Simulation summary

Task: estimate the B3LYP-D4/C-PCM result for the first intermediate in the aqueous cleavage of the In-O bond of [In(OH)3-OSi(OH)3]⁻ (a cluster model of a silicate of In) by HF2⁻ (3 further explicit waters, etchant at 1 mol/L, a path on which the metal first binds the new group; at this point: with the bond whole and a new group other than water on the metal) (remark: continuum solvation is poor at so high a charge).
Answer: In–O distance to the leaving group 2.072 Å, d(In–F) of the new bond 2.110 Å and angle between the newly bound group and the leaving group at the reaction center 94 degrees